Calculated properties

Crystal; Symmetry; Functional; Result
KLa2PtO5; P4/mbm; r2SCAN meta-GGA; "number of electrons in occupied 5d states per Pt atom 7.9; occupied Pt 5d band centre relative to the VBM -3.32 eV; number of electrons in occupied 2p states per O atom 4.8; occupied O 2p band centre relative to the VBM -2.64 eV"
Sc-Hf-In compound ScHf4In5; P4/mmm, tetragonal; r2SCAN meta-GGA; "number of electrons in occupied 5p states per In atom 2.3; band center ε_5p − EF of occupied In states -3.06 eV"
LaPdGeSi2; I4mm, tetragonal; r2SCAN meta-GGA; "number of electrons in occupied 4s states per Ge atom 1.3; band center ε_4s − EF of occupied Ge states -9.04 eV; number of electrons in occupied 4p states per Ge atom 2.8; band center ε_4p − EF of occupied Ge states -3.82 eV; number of electrons in occupied 3p states per Si atom 2.6; band center ε_3p − EF of occupied Si states -3.83 eV"
BaZn3Ga2; C2/m; r2SCAN meta-GGA; "number of electrons in occupied 4p states per Ga atom 3.3; band center ε_4p − EF of occupied Ga states -2.55 eV"
ordered Ag3Ga0.25Al0.75; P4/mmm, tetragonal; r2SCAN meta-GGA; "number of electrons in occupied 3p states per Al atom 2.6; band center ε_3p − EF of occupied Al states -3.51 eV"
silver zinc fluoride AgZnF3; P4/mbm, tetragonal; r2SCAN meta-GGA; "number of electrons in occupied 4d states per Ag atom 10; occupied Ag 4d band centre relative to the VBM -0.83 eV; number of electrons in occupied 3d states per Zn atom 10; occupied Zn 3d band centre relative to the VBM -4.06 eV; number of electrons in occupied 2p states per F atom 5.8; occupied F 2p band centre relative to the VBM -3.92 eV"
CeCuPH; P-3m1, trigonal; r2SCAN meta-GGA; "number of electrons in occupied 5d states per Ce atom 2.1; number of electrons in occupied 4f states per Ce atom 1.2; band center ε_4f − EF of occupied Ce states -0.33 eV; number of electrons in occupied 3d states per Cu atom 9.7; band center ε_3d − EF of occupied Cu states -3.61 eV; number of electrons in occupied 3p states per P atom 3.9"
Li2Mg[B6O7(OH)6]2·2H2O; P-1, triclinic; r2SCAN+rVV10; "number of electrons in occupied 1s states per H atom 0.4; occupied H 1s band centre relative to the VBM -6.01 eV; number of electrons in occupied 2p states per B atom 1.1; occupied B 2p band centre relative to the VBM -4.91 eV; number of electrons in occupied 2p states per O atom 5.0; occupied O 2p band centre relative to the VBM -2.99 eV"
Ta-Mn-Ni compound TaMn2Ni9; P4/mmm, tetragonal; r2SCAN meta-GGA; "number of electrons in occupied 5d states per Ta atom 4.1; band center ε_5d − EF of occupied Ta states -3.68 eV; number of electrons in occupied 3d states per Mn atom 5.7; band center ε_3d − EF of occupied Mn states -2.66 eV; number of electrons in occupied 3d states per Ni atom 8.8; band center ε_3d − EF of occupied Ni states -2.24 eV"
rubidium yttrium indium selenide RbY2InSe4; P-6m2, hexagonal; r2SCAN+rVV10; "number of electrons in occupied 4p states per Rb atom 6.0; occupied Rb 4p band centre relative to the VBM -11.39 eV; number of electrons in occupied 4d states per Y atom 1.8; number of electrons in occupied 5s states per In atom 1.9; occupied In 5s band centre relative to the VBM -3.07 eV; number of electrons in occupied 5p states per In atom 0.9"
VMnAlC; P-3m1; r2SCAN meta-GGA; "number of electrons in occupied 2p states per C atom 3.3; band center ε_2p − EF of occupied C states -4.98 eV"
lanthanum rhodium sulfide LaRhS; P-6m2, hexagonal; r2SCAN meta-GGA; "number of electrons in occupied 3p states per S atom 4.4; band center ε_3p − EF of occupied S states -5.06 eV"
Ba-Mg-Al-Sn compound Ba2MgAl3Sn4; P-4m2, tetragonal; r2SCAN meta-GGA; "number of electrons in occupied 5p states per Ba atom 6.0; band center ε_5p − EF of occupied Ba states -14.44 eV; number of electrons in occupied 3p states per Al atom 2.2; band center ε_3p − EF of occupied Al states -3.83 eV; number of electrons in occupied 5s states per Sn atom 1.4; band center ε_5s − EF of occupied Sn states -7.62 eV"
Hf-Ti-Sn compound HfTiSn; P-62m, hexagonal; r2SCAN meta-GGA; "number of electrons in occupied 5d states per Hf atom 3.2; band center ε_5d − EF of occupied Hf states -1.65 eV; number of electrons in occupied 3d states per Ti atom 2.9; band center ε_3d − EF of occupied Ti states -1.23 eV; number of electrons in occupied 5s states per Sn atom 1.3; band center ε_5s − EF of occupied Sn states -8.19 eV"
C10H9N3O2; P-1, triclinic; r2SCAN+rVV10; "number of electrons in occupied 2p states per C atom 2.8; occupied C 2p band centre relative to the VBM -4.85 eV; number of electrons in occupied 1s states per H atom 0.7; occupied H 1s band centre relative to the VBM -5.78 eV; number of electrons in occupied 2p states per O atom 4.4; occupied O 2p band centre relative to the VBM -3.82 eV"
Sc-Au-Ga compound Sc3Au4Ga2; C2/m, monoclinic; r2SCAN meta-GGA; "number of electrons in occupied 4p states per Ga atom 2.7; band center ε_4p − EF of occupied Ga states -3.20 eV"
Ni-Pt-Sn compound NiPt6Sn; P4/mmm, tetragonal; r2SCAN meta-GGA; "number of electrons in occupied 3d states per Ni atom 8.5; band center ε_3d − EF of occupied Ni states -2.66 eV; number of electrons in occupied 5d states per Pt atom 9.0; band center ε_5d − EF of occupied Pt states -3.43 eV; number of electrons in occupied 5s states per Sn atom 1.4; band center ε_5s − EF of occupied Sn states -8.21 eV"
CsAl2P5O16; Pc, monoclinic; r2SCAN meta-GGA; "number of electrons in occupied 2p states per O atom 5.0; occupied O 2p band centre relative to the VBM -3.22 eV"
La-Y-Cu compound La2YCu6; P6/mmm, hexagonal; r2SCAN meta-GGA; "number of electrons in occupied 3d states per Cu atom 9.7; band center ε_3d − EF of occupied Cu states -3.21 eV"
Cs2SiSeS2; C2/m, monoclinic; r2SCAN+rVV10; "number of electrons in occupied 5p states per Cs atom 6.0; occupied Cs 5p band centre relative to the VBM -7.73 eV; number of electrons in occupied 3p states per Si atom 2.2; number of electrons in occupied 4p states per Se atom 4.9; occupied Se 4p band centre relative to the VBM -1.09 eV; number of electrons in occupied 3p states per S atom 4.9"
La-Y-Al compound La3YAl2; Pmc2_1, orthorhombic; r2SCAN meta-GGA; "number of electrons in occupied 5d states per La atom 2.3; band center ε_5d − EF of occupied La states -1.44 eV; number of electrons in occupied 4f states per La atom 0.1; band center ε_4f − EF of occupied La states -0.87 eV; number of electrons in occupied 4d states per Y atom 1.9; band center ε_4d − EF of occupied Y states -1.35 eV"
magnesium iridium silicide MgIrSi2; Cmcm, orthorhombic; r2SCAN meta-GGA; "number of electrons in occupied 5d states per Ir atom 8.2; band center ε_5d − EF of occupied Ir states -3.92 eV; number of electrons in occupied 3p states per Si atom 3.0; band center ε_3p − EF of occupied Si states -4.39 eV"
C18H12BrN5O; P-1, triclinic; r2SCAN+rVV10; "number of electrons in occupied 2p states per C atom 2.7; occupied C 2p band centre relative to the VBM -4.73 eV; number of electrons in occupied 1s states per H atom 0.7; occupied H 1s band centre relative to the VBM -5.38 eV; number of electrons in occupied 2p states per O atom 4.6; occupied O 2p band centre relative to the VBM -2.93 eV"
Pt-Cu-In compound Pt12CuIn3; P4/mmm, tetragonal; r2SCAN meta-GGA; "number of electrons in occupied 5d states per Pt atom 9.0; band center ε_5d − EF of occupied Pt states -3.21 eV; number of electrons in occupied 3d states per Cu atom 9.7; band center ε_3d − EF of occupied Cu states -2.21 eV; number of electrons in occupied 5s states per In atom 1.1; band center ε_5s − EF of occupied In states -6.61 eV"